When an O atom (of a hydroxyl; neighbours In at 2.09 Å (which has 6 O), In at 2.15 Å (6 O); H at 1.002 Å; 1.0 Å from the defect) at interstitial H (charge +1; as a hydroxyl; nearest metals In at 2.5 Å, In at 2.5 Å, In at 3.0 Å, In at 3.0 Å and In at 3.0 Å) in non-crystalline In–Ga–Zn oxide with [In]:[Ga]:[Zn] = 5:1:3 is calculated with r²SCAN with half a core hole (remark: such values missed their lab check; a learned potential made the glass), the O K-edge absorption onset shift relative to the same atom without the defect is 1.71 eV and the O K-edge XANES centroid shift (same atom, with defect minus without) is 1.79 eV.

When layer-ordered yttrium-substituted HfO2 in the polar oIII phase (Pca2_1, 12.5 cat.% dopant filling consecutive cation planes in turn normal to a, compensated by V_O on 3.12% of the O sublattice) (zero stress, Hf28Y4O62 supercell, homogeneous switching via Pbcm with O atoms crossing the cation planes) is calculated with r²SCAN+rVV10, the saddle-point volume per cation site is 33.48 Å^3 and the theoretical E_gap (at the transition state) is 3.95 eV.

When an interstitial O2 molecule in amorphous In-Ga-Zn oxide (In:Ga:Zn = 10:1:1) (averaged over sites neighbouring voids) is calculated with HSE06 (relaxed in HSE06) (remark: a learned potential made the glass; not checked against measurements, and a related check on crystals missed), the E_CBM - E(2-/0) is 0.40 eV and the E_CBM - E(2-/-) is 0.40 eV.

We ran r²SCAN+rVV10 with PBEsol's Born charges and ε∞ on perovskite SrHfO3 ((111) film at +2% biaxial strain, space group P21/c, pseudocubic axes a ≤ b ≤ c, single domain at 0 K and fixed strain) (remark: not checked against measurements) and found that its relative permittivity normal to the film between −1 and +1 MV/cm is 26.9, its out-of-plane induced polarization at 1 MV/cm is 2.29 μC/cm² and its ESD (1 MV/cm, field normal to film) is 1.15 J/cm³.

We ran transition-state theory on CCSD(T)//PBE0-D3(BJ) on the gas-phase reaction Al(OtBu)3 + H2S → Al(OtBu)2(SH) + tBuOH (remark: not checked against measurements; the saddle lies below the separated products; the reactants first form a complex; the barrier from the reactants' complex may be much higher) and found that its base-10 logarithm of the per-molecule reaction rate in s⁻¹ at 200 °C and p(co-reactant) = 100 Pa is 4.2, its base-10 logarithm of the per-molecule reaction rate in s⁻¹ at 300 °C and p(co-reactant) = 100 Pa is 3.9 and its base-10 logarithm of the per-molecule reaction rate in s⁻¹ at 400 °C and p(co-reactant) = 100 Pa is 3.7.

We ran r²SCAN+rVV10 on tetragonal (P42/nmc) HfO2 with Ce on 6.25% of the cation sites (stress-free, one quasi-random Hf30Ce2O64 cell) and found that its effective CN of Ce is 7.6, its average bond length of Ce is 2.291 Å, its effective CN of Hf is 6.6, its average bond length of Hf is 2.142 Å, its effective CN of O is 3.3 and its average bond length of O is 2.150 Å.

When CF2 on an initially clean (110) surface of GaAs (coverage 0.74 × 10¹⁴ cm⁻², molecular state) is calculated with ωB97M-V//r²SCAN+rVV10 (remark: the same calculation in r2SCAN+rVV10 missed its lab check; a bond of the surface opens), the binding energy to the surface (negative if bound) is -1.09 eV.

We ran rev-vdW-DF2 on SiH3(NEt2) adsorbed on bare cubic TaN(100), distorted (coverage 0.65 per nm², intact) (remark: the thin slab distorts; the surface is metastable, as it has a lower form; at best metastable, as a reacted form is lower in r2SCAN+rVV10) and found that its min. d(Si–N), adsorbate Si to surface N is 1.76 Å.